[r2SCAN+rVV10 shifted to the HSE06 gap] Ag2S in P4/nmm, No. 129: calculated blueshift of the absorption onset from the bandgap = 1.22 eV, optical absorption edge at 10 μm⁻¹ (direct transitions only) = 2.37 eV, 589 nm absorption coefficient due to k-conserving transitions = 2.5 per μm, photovoltaic efficiency limit of a 0.5 μm film from direct optical transitions = 6.4 %
[r²SCAN] Mg4RhAu3 in P4/mmm: bulk elastic modulus = 100 GPa
[r2SCAN+rVV10] Ag2BaS2Se2Si in C2, No. 5: hole eff. mass (3° from c) = 0.34 mₑ, hole effective mass along b = 0.40 mₑ, m* of holes at 3° from the normal to (100) = 0.61 mₑ
[r²SCAN] AlRh2Zr in I4/mmm, No. 139: 400–700 nm absorption cross section per volume of a sphere in water in the small-particle limit = 13 μm²/μm³, 700–1350 nm absorption cross section per volume of a sphere in water in the small-particle limit = 4.6 μm²/μm³
[r²SCAN] GeP3 in R-3m, No. 166: Ge 4s partial density of states at the Fermi level per eV per Ge atom = 0.11, Ge 4p partial density of states at the Fermi level per eV per Ge atom = 0.18, P 3p partial density of states at the Fermi level per eV per P atom = 0.13
[r2SCAN+U+rVV10] VO(SO4)·6H2O in P-1: mean Bader charge on vanadium atoms = 2.19 e, mean Bader charge on hydrogen atoms = 0.65 e, mean Bader charge on sulfur atoms = 4.08 e, mean Bader charge on oxygen atoms = -1.28 e
[r²SCAN] AgGa4In in C2/m, No. 12: L* = 93, redness (a*) = 0.00, colour coordinate b* = 0.00, chroma (C*ab) = 0.00
[r²SCAN] CuSc3Zn in Cmcm, No. 63: total magnetic moment per atom = 0.00 Bohr magnetons per atom
[r²SCAN] GdLiO2 in Pnma, No. 62: asymptotic Curie temperature = -19 K [observed: GdLiO2 (phase not stated): Curie-Weiss temperature = -5 K]
[r2SCAN+U shifted to the HSE06 gap] Tutton salt K2Ni(SeO4)2·6H2O: index of refraction at 589 nm approximately perpendicular to the bc-plane = 1.57, b-axis refractive index at 589 nm = 1.57, refractive index at 4° from [001] at a wavelength of 589 nm = 1.58
[r2SCAN+rVV10] Ag2Cs2Se3 in C2/c, No. 15: volume = 31.1 Å3/atom
[r²SCAN] Ag2Al3NiScZr2 in Amm2, No. 38: L* = 76, redness (a*) = 1, colour coordinate b* = 1, chroma (C*ab) = 1
[r²SCAN] Cu2Ga9La3 in Immm, No. 71: bare intraband plasma frequency ħω_p = 3.69 eV, lowest unscreened intraband plasma energy over electric-field directions = 3.38 eV, energy of the lowest plasmon mode = 13.64 eV, quasi-static Q_LSPR (−ε1/ε2) at 633 nm = 0.07, percentage of solar radiation absorbed by an opaque slab = 38 %, visible transmittance T_vis at a film thickness of 10 nm = 17 %
[r2SCAN+rVV10] CeS6Sc2Tl3 in C2/m, No. 12: energy above the convex hull = 20 meV/atom, cohesive energy Ec = 4.80 eV atom⁻¹, density ρ = 5.82 g/cm^3, SOC-corrected formation energy = -1.572 eV atom⁻¹
[r²SCAN] B5EuO10Zn in P21/c, No. 14: energy above the convex hull = 0.0 meV/atom, cohesive energy Ec = 6.33 eV atom⁻¹, density ρ = 4.64 g/cm^3
[r²SCAN] IrLaSi3 in I4mm, No. 107: mean atoms-in-molecules (AIM) basin volume for La = 20.1 Å^3, mean atoms-in-molecules (AIM) basin volume for Ir = 24.8 Å^3, mean atoms-in-molecules (AIM) basin volume for Si = 15.3 Å^3